Relaxed structures from a DFT study of interstitial H near the interface of pseudomorphic Si on Si0.75Ge0.25(001)

They can include metastable forms and reference structures, such as a clean host or a free molecule. Learned potentials proposed many of the starting structures, and made any amorphous part.

A periodic cell (Ge30HSi210, net moment 1 μB), relaxed in r2SCAN:
241
Lattice="12.287 0 0 0 12.287 0 0 0 32.6992" pbc="T T T"
Si 7.994 0.604 0.691
Si 11.676 1.873 0.694
Si 3.072 3.061 0.711
Si 6.748 4.327 0.691
Ge 10.446 5.529 0.715
Si 1.852 6.748 0.709
Si 5.526 7.999 0.708
Ge 9.212 9.22 0.717
Ge 0.64 10.408 0.694
Si 4.314 11.672 0.716
Si 6.17 6.166 2.048
Ge 0.02 0.03 2.08
Si 3.699 1.227 2.071
Ge 7.384 2.467 2.074
Si 11.079 3.671 2.096
Si 2.439 4.897 2.05
Si 9.849 7.378 2.113
Si 1.249 8.56 2.099
Si 4.91 9.83 2.08
Si 8.561 11.081 2.083
Si 5.526 1.815 3.441
Si 0.621 4.317 3.44
Ge 4.296 5.55 3.42
Si 7.993 6.774 3.421
Si 3.075 9.222 3.448
Si 6.741 10.45 3.445
Si 1.887 0.621 3.451
Si 9.256 3.063 3.454
Si 11.698 7.97 3.46
Ge 10.413 11.677 3.482
Si 6.152 0.007 4.811
Ge 1.233 2.466 4.846
Ge 4.922 3.66 4.845
Ge 8.622 4.925 4.826
Si 0.021 6.136 4.829
Si 3.657 7.389 4.813
Si 7.373 8.598 4.765
Si 11.088 9.801 4.806
Si 2.493 11.079 4.794
Si 9.821 1.263 4.861
Si 7.971 0.656 6.179
Si 11.65 1.849 6.232
Si 6.776 4.289 6.22
Si 10.497 5.514 6.21
Si 1.856 6.749 6.194
Ge 5.54 7.96 6.168
Ge 9.231 9.168 6.166
Ge 0.64 10.463 6.194
Si 4.302 11.73 6.157
Si 3.072 3.088 6.255
Si 1.24 8.576 7.549
Ge 4.926 9.885 7.541
Si 0.004 0.034 7.593
Si 3.695 1.239 7.572
Si 7.378 2.464 7.575
Si 11.07 3.688 7.596
Si 2.469 4.936 7.595
Si 6.146 6.104 7.569
Si 9.837 7.315 7.563
Ge 8.632 11.089 7.556
Si 1.85 0.645 8.93
Si 5.532 1.868 8.922
Si 9.217 3.062 8.943
Si 7.998 6.693 8.889
Si 6.774 10.47 8.914
Si 0.631 4.312 8.952
Si 4.329 5.511 8.956
Ge 11.678 7.993 8.951
Ge 3.06 9.235 8.964
Si 10.48 11.687 8.966
Ge 7.428 8.594 10.221
Ge 6.177 0.026 10.313
Si 9.824 1.223 10.304
Si 1.265 2.478 10.299
Si 4.916 3.672 10.317
Si 8.575 4.89 10.293
Si 0.048 6.141 10.324
Si 11.07 9.86 10.346
Si 2.398 11.101 10.304
Ge 3.75 7.364 10.383
Si 8.029 0.623 11.715
Ge 11.696 1.814 11.674
Si 3.071 3.093 11.689
Si 6.755 4.266 11.677
Ge 10.431 5.561 11.665
Si 1.853 6.751 11.732
Si 9.226 9.239 11.676
Si 0.62 10.445 11.695
Ge 4.243 11.719 11.678
Si 5.77 8.022 11.883
H 6.993 8.47 12.782
Si 7.391 2.458 13.05
Si 9.761 7.398 13.048
Si 1.227 8.605 13.047
Si 3.635 1.268 13.073
Ge 11.051 3.688 13.096
Si 2.457 4.911 13.074
Si 6.142 6.038 13.106
Ge 4.85 9.872 13.135
Si 8.586 11.051 13.06
Si 0 12.246 13.082
Si 1.833 0.58 14.429
Ge 5.522 1.845 14.44
Si 0.641 4.295 14.434
Si 7.965 6.731 14.441
Ge 11.634 8.013 14.414
Si 10.431 11.651 14.418
Si 9.174 3.095 14.451
Si 4.281 5.509 14.451
Si 3.004 9.194 14.48
Si 6.761 10.465 14.463
Ge 9.802 1.222 15.807
Ge 1.234 2.441 15.821
Si 4.911 3.705 15.834
Si 8.597 4.923 15.822
Ge 0.007 6.128 15.826
Si 3.685 7.362 15.807
Si 7.36 8.594 15.785
Si 11.033 9.857 15.82
Si 2.436 11.052 15.815
Si 6.139 12.271 15.836
Si 7.95 0.605 17.202
Si 11.656 1.84 17.204
Si 3.096 3.073 17.198
Si 6.757 4.309 17.175
Si 10.422 5.51 17.194
Si 1.871 6.761 17.194
Si 5.528 7.989 17.156
Si 9.196 9.209 17.157
Si 0.595 10.453 17.172
Si 4.285 11.663 17.167
Si 3.686 1.218 18.532
Si 7.361 2.464 18.534
Si 11.048 3.681 18.547
Si 2.46 4.912 18.541
Si 6.138 6.151 18.523
Si 9.82 7.373 18.521
Si 1.225 8.607 18.524
Si 4.905 9.824 18.52
Si 8.584 11.045 18.529
Si 12.275 12.283 18.539
Si 1.838 0.613 19.882
Si 5.524 1.839 19.887
Si 9.204 3.068 19.89
Si 0.611 4.299 19.886
Si 4.303 5.531 19.885
Si 7.98 6.761 19.878
Si 11.667 7.985 19.872
Si 3.066 9.217 19.879
Si 6.745 10.436 19.881
Si 10.43 11.664 19.881
Si 9.82 1.222 21.235
Si 1.225 2.455 21.234
Si 4.912 3.685 21.235
Si 8.594 4.917 21.233
Si 12.282 6.145 21.23
Si 3.681 7.374 21.232
Si 7.364 8.598 21.235
Si 11.053 9.824 21.231
Si 2.455 11.058 21.233
Si 6.14 12.282 21.234
Si 7.982 0.608 22.587
Si 11.667 1.839 22.582
Si 3.068 3.072 22.585
Si 6.755 4.298 22.586
Si 10.44 5.529 22.581
Si 1.838 6.759 22.582
Si 5.523 7.985 22.586
Si 9.21 9.212 22.584
Si 0.609 10.442 22.581
Si 4.297 11.672 22.585
Si 3.683 1.229 23.935
Si 7.37 2.454 23.935
Si 11.055 3.684 23.933
Si 2.453 4.915 23.934
Si 6.139 6.141 23.936
Si 9.827 7.37 23.935
Si 1.225 8.601 23.935
Si 4.912 9.829 23.936
Si 8.599 11.054 23.938
Si 12.284 12.285 23.935
Si 1.84 0.615 25.285
Si 5.527 1.841 25.285
Si 9.213 3.068 25.286
Si 0.611 4.3 25.285
Si 4.297 5.527 25.285
Si 7.985 6.754 25.286
Si 11.67 7.985 25.286
Si 3.069 9.216 25.285
Si 6.756 10.441 25.287
Si 10.443 11.671 25.288
Si 9.83 1.228 26.641
Si 1.228 2.459 26.638
Si 4.914 3.684 26.635
Si 8.598 4.91 26.638
Si 12.285 6.143 26.638
Si 3.685 7.372 26.633
Si 7.373 8.598 26.637
Si 11.059 9.829 26.639
Si 2.458 11.06 26.636
Si 6.142 12.285 26.637
Si 7.984 0.613 27.989
Si 11.675 1.845 27.991
Si 3.074 3.072 27.988
Si 6.755 4.296 27.989
Si 10.441 5.524 27.988
Si 1.844 6.759 27.986
Si 5.53 7.982 27.983
Si 9.216 9.216 27.989
Si 0.617 10.444 27.987
Si 4.299 11.673 27.989
Si 0.007 0.001 29.338
Si 3.689 1.231 29.343
Si 7.369 2.454 29.343
Si 11.06 3.687 29.347
Si 2.461 4.918 29.337
Si 6.138 6.14 29.337
Si 9.827 7.369 29.336
Si 1.235 8.603 29.338
Si 4.92 9.825 29.332
Si 8.602 11.06 29.342
Si 1.848 0.615 30.694
Si 5.529 1.843 30.702
Si 9.212 3.068 30.693
Si 0.624 4.304 30.691
Si 4.299 5.53 30.697
Si 7.979 6.758 30.684
Si 11.675 7.983 30.678
Si 3.085 9.21 30.688
Si 6.757 10.445 30.689
Si 10.451 11.68 30.686
Si 1.236 2.461 32.044
Si 8.579 4.912 32.029
Si 0.024 6.155 32.035
Si 7.349 8.595 32.034
Si 11.06 9.827 32.013
Si 2.5 11.062 32.031
Si 9.837 1.23 32.05
Si 4.907 3.688 32.053
Si 3.689 7.373 32.056
Si 6.148 12.284 32.05

A periodic cell (Ge30HSi210, charge -1), relaxed in r2SCAN:
241
Lattice="12.287 0 0 0 12.287 0 0 0 32.6992" pbc="T T T"
Si 7.985 0.604 0.692
Si 11.668 1.871 0.696
Si 3.063 3.061 0.715
Si 6.739 4.327 0.695
Ge 10.437 5.527 0.718
Si 1.844 6.746 0.712
Si 5.518 7.998 0.711
Ge 9.203 9.219 0.718
Ge 0.632 10.405 0.695
Si 4.307 11.671 0.718
Ge 0.008 0.025 2.082
Si 3.691 1.226 2.074
Ge 7.375 2.466 2.078
Si 11.068 3.669 2.098
Si 2.427 4.896 2.058
Si 6.159 6.165 2.053
Si 9.837 7.377 2.116
Si 1.238 8.557 2.102
Si 4.899 9.827 2.083
Si 8.547 11.079 2.082
Si 1.878 0.614 3.45
Si 5.516 1.814 3.446
Si 0.605 4.315 3.446
Ge 4.285 5.547 3.428
Si 7.981 6.773 3.427
Si 6.73 10.447 3.448
Si 9.246 3.062 3.46
Si 11.684 7.968 3.463
Si 3.064 9.217 3.452
Ge 10.398 11.675 3.482
Si 6.14 0.002 4.814
Ge 1.221 2.455 4.843
Ge 8.608 4.923 4.834
Si 0 6.134 4.836
Si 3.642 7.386 4.822
Si 7.359 8.595 4.773
Si 11.067 9.799 4.806
Si 2.479 11.072 4.797
Si 9.809 1.26 4.864
Ge 4.913 3.658 4.856
Si 7.959 0.654 6.181
Si 11.642 1.841 6.234
Si 6.765 4.292 6.234
Si 10.475 5.516 6.224
Si 1.835 6.743 6.197
Ge 5.526 7.956 6.178
Ge 9.216 9.164 6.177
Ge 0.616 10.462 6.19
Si 4.291 11.717 6.161
Si 3.056 3.077 6.252
Si 1.208 8.577 7.542
Si 12.281 0.027 7.602
Si 3.684 1.229 7.571
Si 7.372 2.461 7.578
Si 11.061 3.679 7.592
Si 2.452 4.921 7.587
Si 6.137 6.109 7.59
Si 9.801 7.312 7.587
Ge 4.921 9.88 7.556
Ge 8.616 11.091 7.562
Si 1.846 0.636 8.94
Si 5.518 1.866 8.919
Si 9.214 3.064 8.94
Si 4.299 5.497 8.946
Si 7.968 6.711 8.941
Ge 3.024 9.23 8.942
Si 6.773 10.466 8.933
Si 0.616 4.303 8.952
Ge 11.656 7.981 8.96
Si 10.467 11.679 8.975
Ge 6.169 0.03 10.311
Si 9.816 1.223 10.304
Si 1.256 2.474 10.304
Si 4.891 3.658 10.315
Si 8.555 4.879 10.304
Si 0.021 6.122 10.336
Ge 3.67 7.344 10.347
Ge 7.366 8.605 10.301
Si 2.397 11.088 10.314
Si 11.045 9.847 10.357
Si 8.025 0.619 11.718
Ge 11.689 1.807 11.677
Si 3.057 3.094 11.696
Si 6.742 4.225 11.654
Ge 10.409 5.542 11.67
Si 1.82 6.728 11.732
Si 5.521 7.997 11.693
Si 9.208 9.229 11.708
Si 0.611 10.432 11.699
Ge 4.256 11.699 11.693
H 7.755 6.613 11.954
Si 6.428 6.204 12.884
Si 7.382 2.45 13.049
Si 3.642 1.263 13.067
Ge 11.066 3.687 13.102
Si 2.505 4.926 13.092
Si 9.757 7.382 13.058
Si 1.256 8.602 13.05
Ge 4.91 9.817 13.104
Si 8.612 11.059 13.07
Si 0.009 12.243 13.082
Si 4.419 5.571 14.347
Si 1.844 0.579 14.428
Ge 5.52 1.852 14.447
Si 9.172 3.105 14.445
Si 0.668 4.303 14.424
Ge 11.651 8.016 14.397
Si 10.448 11.659 14.429
Si 8.012 6.777 14.516
Si 3.051 9.184 14.47
Si 6.792 10.448 14.46
Ge 9.808 1.235 15.806
Ge 1.247 2.446 15.815
Si 4.911 3.755 15.789
Si 8.598 4.924 15.839
Ge 0.025 6.135 15.818
Si 3.708 7.331 15.777
Si 7.379 8.614 15.838
Si 11.052 9.854 15.818
Si 2.454 11.041 15.802
Si 6.139 12.262 15.821
Si 7.953 0.602 17.191
Si 11.668 1.846 17.199
Si 3.12 3.088 17.174
Si 6.748 4.306 17.168
Si 10.439 5.512 17.188
Si 1.893 6.768 17.18
Si 5.519 7.991 17.156
Si 9.221 9.227 17.178
Si 0.611 10.453 17.166
Si 4.291 11.661 17.163
Si 0.001 0 18.532
Si 3.696 1.229 18.517
Si 7.361 2.462 18.524
Si 11.06 3.685 18.545
Si 2.471 4.916 18.529
Si 6.144 6.153 18.517
Si 9.834 7.373 18.521
Si 1.236 8.605 18.518
Si 4.907 9.824 18.521
Si 8.599 11.058 18.538
Si 1.849 0.619 19.873
Si 5.529 1.839 19.882
Si 9.208 3.069 19.88
Si 0.625 4.303 19.88
Si 4.309 5.533 19.881
Si 7.987 6.763 19.872
Si 11.678 7.988 19.87
Si 3.068 9.22 19.88
Si 6.751 10.439 19.877
Si 10.444 11.675 19.884
Si 9.828 1.23 21.234
Si 1.234 2.459 21.23
Si 4.917 3.687 21.231
Si 8.598 4.917 21.226
Si 0.004 6.147 21.227
Si 3.686 7.375 21.23
Si 7.37 8.6 21.231
Si 11.059 9.827 21.229
Si 2.458 11.064 21.23
Si 6.144 12.284 21.231
Si 7.987 0.611 22.583
Si 11.674 1.846 22.58
Si 3.074 3.074 22.583
Si 6.759 4.3 22.582
Si 10.445 5.53 22.576
Si 1.844 6.761 22.582
Si 5.528 7.987 22.582
Si 9.215 9.215 22.581
Si 0.613 10.446 22.58
Si 4.3 11.674 22.583
Si 12.285 0.002 23.933
Si 3.686 1.231 23.934
Si 7.373 2.456 23.933
Si 11.059 3.689 23.932
Si 2.456 4.917 23.933
Si 6.142 6.143 23.933
Si 9.829 7.371 23.931
Si 1.228 8.604 23.933
Si 4.914 9.83 23.933
Si 8.601 11.057 23.936
Si 1.842 0.618 25.284
Si 5.529 1.843 25.284
Si 9.215 3.07 25.284
Si 0.613 4.303 25.285
Si 4.299 5.529 25.284
Si 7.987 6.756 25.284
Si 11.671 7.987 25.284
Si 3.071 9.218 25.284
Si 6.756 10.443 25.285
Si 10.444 11.674 25.287
Si 6.141 -0.001 26.637
Si 9.829 1.23 26.64
Si 1.227 2.461 26.637
Si 4.913 3.685 26.635
Si 8.598 4.911 26.637
Si 12.284 6.145 26.638
Si 3.684 7.373 26.633
Si 7.373 8.599 26.635
Si 11.058 9.83 26.637
Si 2.457 11.062 26.635
Si 7.982 0.614 27.989
Si 11.673 1.847 27.991
Si 3.072 3.074 27.988
Si 6.753 4.297 27.989
Si 10.44 5.526 27.988
Si 1.843 6.761 27.986
Si 5.528 7.984 27.982
Si 9.214 9.217 27.988
Si 0.615 10.446 27.986
Si 4.297 11.674 27.989
Si 0.003 0.001 29.339
Si 3.684 1.232 29.343
Si 7.364 2.454 29.343
Si 11.055 3.687 29.348
Si 2.457 4.918 29.338
Si 6.134 6.14 29.337
Si 9.822 7.369 29.336
Si 1.231 8.604 29.339
Si 4.916 9.825 29.332
Si 8.598 11.06 29.342
Si 1.843 0.615 30.695
Si 5.523 1.844 30.703
Si 9.206 3.068 30.694
Si 0.619 4.304 30.692
Si 4.294 5.531 30.699
Si 7.974 6.758 30.685
Si 11.669 7.982 30.678
Si 3.08 9.21 30.69
Si 6.752 10.445 30.689
Si 10.446 11.68 30.687
Si 1.228 2.46 32.047
Si 8.571 4.912 32.031
Si 0.016 6.154 32.037
Si 7.341 8.594 32.035
Si 11.053 9.825 32.014
Si 2.493 11.061 32.033
Si 9.829 1.229 32.051
Si 4.899 3.688 32.056
Si 3.681 7.372 32.059
Si 6.14 12.283 32.05

A periodic cell (Ge30HSi210, charge -1), relaxed in r2SCAN:
241
Lattice="12.287 0 0 0 12.287 0 0 0 32.6992" pbc="T T T"
Si 7.989 0.604 0.69
Si 11.672 1.872 0.695
Si 3.067 3.061 0.713
Si 6.743 4.326 0.694
Ge 10.441 5.526 0.719
Si 1.847 6.746 0.711
Si 5.521 7.997 0.71
Ge 9.206 9.22 0.717
Ge 0.634 10.406 0.694
Si 4.31 11.671 0.716
Ge 0.016 0.029 2.082
Si 3.697 1.227 2.072
Ge 7.38 2.465 2.078
Si 11.073 3.667 2.101
Si 2.432 4.896 2.055
Si 6.164 6.164 2.051
Si 9.842 7.378 2.115
Si 1.242 8.559 2.101
Si 4.903 9.828 2.081
Si 8.553 11.08 2.082
Si 5.523 1.813 3.446
Si 0.612 4.314 3.446
Ge 4.29 5.545 3.425
Si 7.987 6.772 3.425
Si 6.734 10.447 3.447
Si 1.887 0.616 3.45
Si 9.25 3.059 3.463
Si 11.69 7.969 3.461
Si 3.068 9.22 3.451
Ge 10.405 11.679 3.48
Si 6.145 0 4.815
Ge 1.233 2.457 4.844
Ge 8.615 4.923 4.833
Si 0.008 6.135 4.833
Si 3.646 7.387 4.815
Si 7.365 8.595 4.77
Si 11.079 9.805 4.801
Si 2.494 11.078 4.8
Si 9.812 1.256 4.872
Ge 4.92 3.658 4.854
Si 7.959 0.647 6.191
Si 11.652 1.843 6.231
Si 6.773 4.291 6.234
Si 10.484 5.516 6.221
Si 1.844 6.741 6.193
Ge 5.529 7.952 6.172
Ge 9.226 9.171 6.166
Ge 0.628 10.467 6.187
Si 4.303 11.726 6.172
Si 3.067 3.077 6.256
Si 1.223 8.58 7.534
Si 0.004 0.031 7.601
Si 3.707 1.242 7.588
Si 7.364 2.457 7.581
Si 11.074 3.68 7.593
Si 2.472 4.925 7.588
Si 6.13 6.106 7.585
Si 9.818 7.324 7.571
Ge 4.928 9.873 7.553
Ge 8.616 11.079 7.574
Si 1.857 0.641 8.938
Si 9.217 3.054 8.924
Si 0.636 4.305 8.947
Si 7.98 6.714 8.903
Ge 11.671 7.988 8.946
Ge 3.034 9.227 8.944
Si 6.769 10.446 8.949
Si 5.522 1.909 8.956
Si 4.321 5.461 8.962
Si 10.473 11.686 8.972
Si 8.607 4.899 10.246
Ge 6.166 0.03 10.299
Si 9.818 1.225 10.309
Si 1.283 2.481 10.306
Si 0.051 6.137 10.317
Ge 3.703 7.332 10.331
Ge 7.383 8.576 10.317
Si 11.055 9.85 10.344
Si 2.401 11.088 10.309
Si 5.033 3.722 10.403
Ge 10.437 5.558 11.639
Si 8.015 0.602 11.71
Ge 11.704 1.813 11.668
Si 3.113 3.103 11.664
Si 1.843 6.74 11.713
Si 5.532 7.965 11.72
Si 9.229 9.231 11.707
Si 0.612 10.437 11.694
Ge 4.257 11.701 11.689
Si 7.012 4.383 11.889
H 8.293 4.803 12.879
Si 9.78 7.384 13.047
Si 1.247 8.6 13.04
Si 3.626 1.266 13.057
Si 7.372 2.397 13.072
Ge 11.045 3.688 13.08
Si 2.46 4.903 13.058
Si 6.097 6.171 13.11
Ge 4.918 9.819 13.097
Si 8.609 11.055 13.069
Si 0.001 12.244 13.078
Si 1.834 0.58 14.42
Ge 5.5 1.821 14.441
Si 9.154 3.107 14.421
Si 0.641 4.289 14.416
Si 4.267 5.539 14.443
Si 7.963 6.761 14.427
Ge 11.649 8.015 14.408
Si 10.443 11.664 14.428
Si 3.043 9.192 14.458
Si 6.789 10.452 14.462
Ge 9.811 1.248 15.799
Ge 1.233 2.441 15.812
Si 4.912 3.715 15.811
Si 8.576 4.931 15.793
Ge 0.008 6.123 15.817
Si 3.675 7.367 15.816
Si 7.385 8.601 15.802
Si 11.041 9.859 15.817
Si 2.449 11.045 15.797
Si 6.134 12.257 15.831
Si 7.957 0.603 17.185
Si 11.661 1.839 17.202
Si 3.1 3.081 17.181
Si 6.754 4.313 17.163
Si 10.406 5.513 17.172
Si 1.862 6.765 17.197
Si 5.531 7.993 17.151
Si 9.208 9.223 17.169
Si 0.606 10.453 17.161
Si 4.285 11.654 17.166
Si 3.69 1.223 18.519
Si 7.359 2.462 18.517
Si 11.044 3.687 18.532
Si 2.46 4.913 18.534
Si 6.136 6.152 18.515
Si 9.823 7.373 18.515
Si 1.221 8.611 18.524
Si 4.904 9.819 18.521
Si 8.591 11.056 18.531
Si 12.284 12.285 18.533
Si 1.844 0.615 19.875
Si 5.526 1.841 19.876
Si 9.202 3.068 19.877
Si 0.607 4.303 19.875
Si 4.301 5.533 19.879
Si 7.979 6.763 19.87
Si 11.665 7.987 19.871
Si 3.064 9.216 19.879
Si 6.747 10.438 19.876
Si 10.437 11.671 19.879
Si 9.822 1.228 21.229
Si 1.223 2.459 21.225
Si 4.911 3.686 21.228
Si 8.592 4.917 21.223
Si 12.283 6.147 21.226
Si 3.679 7.373 21.23
Si 7.364 8.599 21.23
Si 11.05 9.827 21.228
Si 2.456 11.061 21.23
Si 6.14 12.285 21.228
Si 7.982 0.611 22.581
Si 11.667 1.844 22.578
Si 3.066 3.074 22.577
Si 6.754 4.3 22.579
Si 10.438 5.53 22.575
Si 1.837 6.759 22.581
Si 5.523 7.986 22.581
Si 9.208 9.214 22.581
Si 0.609 10.445 22.577
Si 4.298 11.674 22.581
Si 12.281 0.001 23.93
Si 3.681 1.231 23.93
Si 7.369 2.456 23.93
Si 11.054 3.687 23.929
Si 2.451 4.916 23.931
Si 6.138 6.142 23.932
Si 9.825 7.37 23.931
Si 1.224 8.603 23.931
Si 4.912 9.831 23.932
Si 8.597 11.057 23.934
Si 1.838 0.617 25.282
Si 5.525 1.843 25.281
Si 9.212 3.07 25.282
Si 0.609 4.302 25.283
Si 4.295 5.529 25.282
Si 7.983 6.755 25.283
Si 11.668 7.987 25.283
Si 3.068 9.218 25.281
Si 6.754 10.443 25.285
Si 10.44 11.674 25.285
Si 6.138 0 26.634
Si 9.827 1.23 26.638
Si 1.225 2.46 26.636
Si 4.911 3.685 26.633
Si 8.596 4.911 26.635
Si 12.283 6.145 26.636
Si 3.682 7.373 26.631
Si 7.371 8.599 26.634
Si 11.056 9.83 26.636
Si 2.455 11.062 26.633
Si 7.98 0.614 27.987
Si 11.671 1.846 27.99
Si 3.071 3.073 27.986
Si 6.752 4.297 27.987
Si 10.438 5.525 27.986
Si 1.842 6.761 27.985
Si 5.527 7.983 27.981
Si 9.213 9.216 27.988
Si 0.614 10.445 27.985
Si 4.296 11.674 27.988
Si 0.003 0.001 29.337
Si 3.684 1.232 29.342
Si 7.365 2.454 29.342
Si 11.056 3.687 29.346
Si 2.458 4.919 29.336
Si 6.135 6.14 29.336
Si 9.823 7.369 29.335
Si 1.231 8.604 29.337
Si 4.916 9.826 29.331
Si 8.598 11.061 29.34
Si 1.844 0.615 30.694
Si 5.524 1.844 30.701
Si 9.208 3.068 30.693
Si 0.62 4.305 30.691
Si 4.295 5.53 30.697
Si 7.975 6.758 30.684
Si 11.67 7.982 30.678
Si 3.081 9.21 30.688
Si 6.753 10.445 30.687
Si 10.447 11.68 30.685
Si 1.232 2.461 32.045
Si 8.575 4.912 32.031
Si 0.019 6.154 32.037
Si 7.343 8.594 32.034
Si 11.055 9.826 32.013
Si 2.495 11.062 32.032
Si 6.144 12.283 32.049
Si 9.833 1.229 32.05
Si 4.903 3.688 32.055
Si 3.684 7.372 32.057
